Computed values

r²SCAN-D4//PBE0-D3(BJ) run on gas-phase reaction Mn(EtCp)2 + HF → Mn(EtCp)F + EtCpH (remark: not checked against measurements; the functionals disagree widely; a ground state's spin is unsure) finished: heat of reaction at 298 K (ΔH, negative if exothermic) = 5.5 kJ/mol
CCSD(T)//PBE0-D3(BJ) run on gas-phase reaction GeH3(NiPr2) → GeH2 + HNiPr2 (remark: not checked against measurements) finished: heat of reaction at 298 K (ΔH, negative if exothermic) = 138.1 kJ/mol
CCSD(T)//PBE0-D3(BJ) run on gas-phase reaction BiH2(tBu) → BiH + isobutane (remark: not checked against measurements; spin-orbit coupling is treated only roughly) finished: heat of reaction at 298 K (ΔH, negative if exothermic) = -19.3 kJ/mol
r²SCAN-D4//ωB97X-D3(BJ) run on gas-phase reaction between SnCl4 and SiH2 yielding the insertion product Sn(SiH2Cl)Cl3 finished: heat of reaction ΔH at 298 K = -296.4 kJ/mol
ωB97M-V//ωB97X-D3(BJ) run on the gas-phase protolysis TaCl5 + HN(CH3)2 → Ta(N(CH3)2)Cl4 + HCl (remark: this method missed its lab check on transition metals' reaction enthalpies) finished: heat of reaction ΔH at 298 K = 1.6 kJ/mol, Gibbs free energy of the products relative to the reactants at 100 °C and 1 bar = 4.6 kJ/mol, Gibbs free energy of the products relative to the reactants at 200 °C and 1 bar = 5.5 kJ/mol, Gibbs free energy of the products relative to the reactants at 300 °C and 1 bar = 6.3 kJ/mol, Gibbs free energy of the products relative to the reactants at 400 °C and 1 bar = 7.0 kJ/mol
r²SCAN-D4//ωB97X-D3(BJ) run on formation of HfF3 and SiH3F from HfF4 and SiH3 via gas-phase abstraction (remark: the same calculation in ωB97M-V missed its lab check on transition metals' reaction enthalpies; strong spin-orbit coupling is left out) finished: heat of reaction ΔH at 298 K = 44.8 kJ/mol
PW6B95-D3(BJ)//ωB97X-D3(BJ) run on the gas-phase reaction Ru(C2H5)Cp(CO) + Si(OH)(NH2)3 → RuH(OSi(NH2)3)(C2H5)Cp(CO), second reactant: a molecular model of a silanol on nitride; surface modeled: silicon nitride (remark: not checked against measurements; a species has a lower, rearranged form) finished: heat of reaction ΔH at 298 K = 54.7 kJ/mol
RPBE//PBE0-D3(BJ) run on the gas-phase reaction SiBr(CH3)3 → Si(CH2)(CH3)2 + HBr (remark: not checked against measurements) finished: ΔH_rxn at 298 K = 283.2 kJ/mol